{"compound": "cyclo[C(C(C)(CH2))CCHC(CH3)(O)CHCH]* + O* → cyclo[C(C(C)(CH2))CCC(CH3)(O)CHCH]* + OH* on Ru(10-11)", "method": "harmonic transition-state theory on rev-vdW-DF2", "remark": "this method missed its lab check on barriers; the barrier may be too low, as DFT didn't follow the whole path", "log10 of the forward rate constant in s⁻¹ (200 °C, per site at unit coverages)": -3.1, "log10 of the forward rate constant in s⁻¹ (300 °C, per site at unit coverages)": -0.2, "log10 of the forward rate constant in s⁻¹ (400 °C, per site at unit coverages)": 1.8, "log10 of the backward rate constant in s⁻¹ (300 °C, per site at unit coverages)": 3.5}
{"compound": "Ge-Ge bond breaking in Ge(GeH3)(SiH3)(OH)-GeH3 (cluster model of SiGe, etchant: HF, solvent: water)", "system": "3 further explicit waters, etchant at 1 mol/L, direct path with no adduct", "method": "B3LYP-D4/C-PCM", "remark": "this method missed its lab check; ωB97M-V's barriers for Ge and SiGe are far above those from measured etch rates", "Gibbs energy rise at 25 °C (between the two points that set ωB97M-V's barrier) [kJ/mol]": 137.6}
{"compound": "gaseous InMe2(OSiMe3)", "system": "name: dimethyl(trimethylsiloxo)indium", "method": "binary-encounter-Bethe (BEB) theory on Hartree-Fock orbitals with an ωB97M-V threshold", "remark": "not checked against measurements", "electron-impact ionization rate coefficient (Maxwellian electrons, kT = 2 eV) [m³/s]": 4.3e-16, "electron-impact ionization rate coefficient (Maxwellian electrons, kT = 3 eV) [m³/s]": 3.8e-15, "electron-impact ionization rate coefficient (Maxwellian electrons, kT = 5 eV) [m³/s]": 2.7e-14, "electron-impact ionization rate coefficient (Maxwellian electrons, kT = 10 eV) [m³/s]": 1.5e-13}
{"compound": "(110) face of silicon capped with chlorine atoms", "system": "reaction SiCl2(g) + Cl* → SiCl3* (insertion in a surface bond) at a surface Si atom, 1.25 nm² cell", "method": "rev-vdW-DF2//r²SCAN+rVV10", "remark": "not checked against measurements; includes the strain of a crowded layer", "activation barrier (from the adsorbed state) [eV]": 1.19, "transition-state energy (relative to the separated reactants) [eV]": 0.86, "reverse barrier [eV]": 1.63, "overall barrier (largest rise from any state to a later one) [eV]": 1.19}
{"compound": "Al(C2H5)Cl2* dissociation into AlCl2* and C2H5* on the Al/Sc-terminated Al3Sc(111) surface", "method": "harmonic transition-state theory on RPBE//rev-vdW-DF2", "log10 of the forward rate constant in s⁻¹ (200 °C)": 2.8, "log10 of the forward rate constant in s⁻¹ (300 °C)": 4.4, "log10 of the forward rate constant in s⁻¹ (400 °C)": 5.5, "log10 of the backward rate constant in s⁻¹ (300 °C, per site at unit coverages)": 6.6, "log10 of the reaction probability per collision from the gas (300 °C)": -7.0}
{"compound": "interstitial La in amorphous InGaZnO4", "system": "charge +3, Fermi level at mid-gap, mean over cells' lowest sites", "method": "DD-PBE0 on r²SCAN geometries", "remark": "not checked against measurements; a learned potential made the glass", "solution energy (against a free La atom) [eV]": -12.69}
{"compound": "gas-phase reaction MoO2Cl → MoOCl + O", "method": "ωB97M-V//PBE0-D3(BJ)", "remark": "not checked against measurements", "reaction enthalpy at 298 K [kJ/mol]": 589.4}
{"compound": "Al(CH3)Br* → Al(CH3)* + Br* on the Al-terminated Al3Ta(110) surface", "method": "r²SCAN+rVV10//rev-vdW-DF2", "remark": "this method puts whole depositions too far uphill", "reaction energy (each species adsorbed separately) [eV]": 0.47}
{"compound": "otherwise Cl-passivated Ge(001)-2×1 surface", "system": "reaction Cl* + H* → HCl(g) (recombinative desorption) at the two atoms of one dimer (Ge-Cl and Ge-H), 2.56 nm² cell", "method": "transition-state theory on r²SCAN+rVV10", "remark": "this method missed its lab check on barriers; the products lie above the transition state", "log10 of the rate constant of crossing the barrier in s⁻¹ (300 °C)": -0.5, "log10 of the rate constant of crossing the barrier in s⁻¹ (400 °C)": 1.5, "log10 of the rate constant of crossing the barrier in s⁻¹ (500 °C)": 3.0}
{"compound": "(111)-oriented TiN with O on every N site of the next growth layer and H attached to one of every three such O atoms", "system": "N atom (in C2H8N, which has no bond to the surface; bonded to 2 H and 2 C; donating 2 H bonds to O) of reacted HNMe2 (turned into C2H8N (with H from the slab, with no bond to the surface)), coverage 1.08 per nm²", "method": "PBEsol ΔSCF on r²SCAN+rVV10 geometries", "remark": "its lab check passed, but had no case like this; an idealized termination; other products may be lower; the hole is probably overscreened in this small cell; a charge-transfer final state, so the main line may lie higher", "core-level N 1s binding energy (from the Fermi level, calibrated to one measured line) [eV]": 402.53, "core-level N 1s binding-energy shift (relative to the substrate's own line) [eV]": 5.09}
{"compound": "(NH2 + H)/AlN(10-10) (1 NH2 per top Al site, 1 H per top N site)", "system": "etch step *Al + *NH2 + HF(g) + HF(g) → *Al-F + HF(g) + NH3(g) (HF turning NH2 into NH3, with a second HF as the proton's relay), 0.93 nm² cell", "method": "r²SCAN+rVV10", "length of the new Al-F bond in the product [Å]": 1.69}
{"compound": "hydroxylated α-Al2O3(0001) (15.3 bridging OH/nm²)", "system": "surface O atom (bonded to 2 Al, and to B of the adsorbate; 0.1 Å above the adsorbate-free surface's top heavy atom; one of 2 alike) beside the adsorbed product of the step O-H* + O-BCl2* → (O)2BCl* + HCl (earlier: BCl3 binds at O-H and loses Cl as HCl), coverage 0.73 per nm²", "method": "r²SCAN+rVV10", "remark": "the product may have lower forms", "shortest bond length O-Al [Å]": 1.86, "longest bond length O-Al [Å]": 1.99, "bond length O-B (to the adsorbate) [Å]": 1.37}
{"compound": "methyl-terminated amorphous SiO2 with residual OH (2.8 Si-CH3 and 1.4 OH per nm²), a model of SiOCH", "system": "reaction O-H* + Si(nBu)(OH)3 → O-Si(nBu)(OH)2* + H2O (Si(nBu)(OH)3 = butyltrihydroxysilane), 1.45 nm² cell, gas at 10 Pa", "method": "transition-state theory on r²SCAN+rVV10", "remark": "this method missed its lab check on sticking probabilities; one patch of a glass that a learned potential made; the slab may have a lower form; with estimated vibrations", "log10 of the net rate per site in s⁻¹, ignoring competing reactions (150 °C)": -6.5, "log10 of the net rate per site in s⁻¹, ignoring competing reactions (250 °C)": -5.9, "log10 of the net rate per site in s⁻¹, ignoring competing reactions (350 °C)": -5.5, "log10 of the net rate per site in s⁻¹, ignoring competing reactions (450 °C)": -5.1}
{"compound": "gaseous SiO(OH)", "system": "name: hydroxooxosilicon", "method": "ωB97M-V//ωB97X-D3(BJ)", "change in the cation's energy on relaxing from the neutral's geometry [eV]": -1.11, "change in the anion's energy on relaxing from the neutral's geometry [eV]": -0.37}
{"compound": "rutile TiO2–SnO2 with (110) superlattice ordering", "system": "2 and 1 cation planes in turn, stress-free, space group P2/m", "method": "DD-PBE0 on r²SCAN+rVV10 geometries", "remark": "not checked against measurements; the rutile cell can't hold a distortion that may lower it", "theoretical band gap [eV]": 3.64}
{"compound": "a-In–Ga–Zn–O with cation ratio In:Ga:Zn = 3:1:2", "system": "O atom (neighbours In at 2.16 Å (which has 5 O), In at 2.16 Å (5 O), Ga at 2.17 Å (5 O), In at 2.24 Å (6 O)), defect-free, quenched sample 4, 1 eV broadening, energy scale calibrated to ZnO's measured peak", "method": "r²SCAN with a full core hole", "remark": "such values missed their lab check; a learned potential made the glass", "onset of the O K-edge absorption (where the cross-section reaches 0.25 Mb) [eV]": 530.99, "centroid of the O K-edge absorption (over 528 to 548 eV) [eV]": 538.53, "peak energy of the O K-edge absorption (1st of 3 peaks) [eV]": 532.9, "peak energy of the O K-edge absorption (2nd of 3 peaks) [eV]": 535.9, "peak energy of the O K-edge absorption (3rd of 3 peaks) [eV]": 539.3}
{"compound": "O at an interstitial position in the asymmetric Σ33 interface between (-2 -13 5)- and (-3 -3 2)-faced bcc Mo grains, 33.6° misorientation", "system": "site ranked 86 of 90 from the most stable by a learned potential, 0.72 solute atoms per nm²", "method": "DFT (r2SCAN)", "remark": "not checked against measurements", "segregation energy from its most stable site in bulk Mo (negative if bound) [eV]": -0.54}
{"compound": "the aqueous cleavage of the Si-N bond of Si(OSiH3)2(NH2)-NHSiH3 (a cluster model of silicon oxynitride) by OH⁻", "system": "3 further explicit waters, etchant at 1 mol/L, associative path", "method": "PBE0-D3(BJ)/SMD//B3LYP-D4", "remark": "this method missed its lab check; probably overstates the barrier, as another protonated group would leave first; ωB97M-V's Si-N barriers are far below those from measured etch rates", "Gibbs energy barrier at 25 °C (largest rise from the reactants or any minimum reached first, even off the path) [kJ/mol]": 52.2, "log10 of the Eyring rate per bond in s⁻¹ (25 °C, 1 mol/L of etchant)": 3.6}
{"compound": "wurtzite GaN", "space_group": "P63mc", "system": "vacancy of Ga next to a vacancy of N, charge +3, spin 3/2, about Cs symmetry, nucleus: N with 3 Ga at 1.93 to 1.94 Å, with the most spin, mean of 3 alike", "method": "r²SCAN on HSE06 geometries", "remark": "a state with opposed spins is lower; the ground state is unsure", "quadrupole coupling eQVzz/h of ¹⁴N [MHz]": 4.27, "net spin on the atom (in its Voronoi cell) [electrons]": 0.850}
{"compound": "Si3H8* → SiH3SiHSiH3* + H* on the Si-terminated TaSi2(10-12) surface", "method": "rev-vdW-DF2", "remark": "not checked against measurements; an adsorbate has partly split", "reaction energy (each species adsorbed separately) [eV]": -0.80}
{"compound": "hydroxylated m-ZrO2(-111), bridging OH coverage 4.5 nm⁻²", "system": "reaction O-H* + Hf(NMe2)4 → O-Hf(NMe2)3* + HNMe2 (Hf(NMe2)4 = tetrakis(dimethylamido)hafnium) at a full inhibitor layer of butylphosphonic acid (bound by BuPO3H2 + OH* → PC4H10O3* + H2O; 4.5 per nm²), less one molecule per cell,, 1.33 nm² cell", "method": "ωB97M-V//r²SCAN+rVV10", "remark": "not checked against measurements; a higher saddle may lie on the way; an unconfirmed saddle; the reference layer relaxed to a lower form", "transition-state energy (relative to the separated reactants) [eV]": 0.72, "activation barrier (from the adsorbed state) [eV]": 1.64, "shift of the transition-state energy by the inhibitor (inhibited less uninhibited surface, each at its best site) [eV]": 3.36}
{"compound": "4H-carborundum", "system": "B_C-B_C, 4H polytype, charge +1, spin 1/2, on the quasi-cubic site of C and the quasi-cubic site of C, about C1 symmetry, nucleus: B with 4 Si at 1.94 to 2.12 Å, part of the defect, 2.68 Å from the atom with the most spin", "method": "r²SCAN on HSE06 geometries", "remark": "probably depends on the cell's size", "quadrupole coupling eQVzz/h of ¹¹B [MHz]": 2.72, "net spin on the atom (in its Voronoi cell) [electrons]": 0.082}
{"compound": "the gas-phase dissociative ionization e⁻ + WOF2 → WOF + F⁺ + 2 e⁻", "method": "ωB97M-V//ωB97X-D3(BJ)", "remark": "not checked against measurements", "thermochemical threshold energy at 0 K [eV]": 23.63}
{"compound": "reaction AsF2Br(g) + e⁻ → AsFBr⁻(g) + F(g)", "method": "CCSD(T)//ωB97X-D3(BJ)", "remark": "not checked against measurements; a ground state's spin is unsure", "thermochemical threshold energy at 0 K [eV]": 3.14}